PBEsol predicts that Rh self-diffusion along the coincidence interface of Rh(111) with O-terminated α-quartz SiO2(0001) (13:4 lattice match, 13.9° rotation, strains of -1.5% and -1.5% in SiO2) (remark: the same calculation in r2SCAN missed its lab check; an idealized interface; metastable, as the host can rebuild around the defect) has a migration barrier of the Rh self-interstitial (along [-101]) of 2.16 eV and a migration barrier of the Rh self-interstitial (along [1-21]) of 2.16 eV.

PBEsol gives Rh self-diffusion along the Σ5 (001) twist grain boundary in fcc Rh (remark: the same calculation in r2SCAN missed its lab check; may depend on the cell's width) a migration barrier of the Rh self-interstitial (along [310]) of 0.50 eV and a migration barrier of the Rh self-interstitial (along [-130]) of 0.50 eV.